Calculated properties

At the r2SCAN+SOC level, the (11-20) surface of IrRhZn4Si2 [P-6m2] (10.1 Å film) (remark: doubtful: the cell's symmetry or starting geometry may have kept it from a lower structure) shows a WF of 4.8 eV.